formula, space group, case, theory, remark, result, measured
ZrNbC2, R-3m, "(11-20) surface, 8.1 Å film", GGA-PBE, -, surface energy 3.07 J/m², -
Bi6SeS2Te6, -, freestanding sheet, GGA-PBEsol, -, mean distance to the nearest neighbour 3.008 Å; height between the outermost atoms 7.072 Å; lattice constant a 7.333 Å; mean distance from Se to its 6 nearest neighbours 3.041 Å; mean distance from S to its 6 nearest neighbours 2.998 Å, -
hexagonal Ge, P63/mmc, "(0001)-oriented surface, 7.4 Å film", LDA (VWN), doubtful: it includes the strain energy of another functional's geometry, surface energy 0.53 J/m², Ge (Fd-3m): surface energy = 1.06 J/m² ({111} implied)
trigonal ordered W0.25Mo0.75N, P-3m1, -, r2SCAN meta-GGA, -, density of states within about 0.4 eV of the Fermi level 0.362 states/eV per atom, -